Computed values

BiSbSeTe2 in R3m; RPBE+D3 (remark: doubtful: the gap is so narrow that the bands may be inverted); conduction-band effective mass 0.08 m_e